DFT results

YNiAl [P-62m] / r2SCAN+rVV10 / atomization energy per atom 4.92 eV/atom
C54-TiSi<sub>2</sub> / r2SCAN / atomization energy per atom 5.20 eV/atom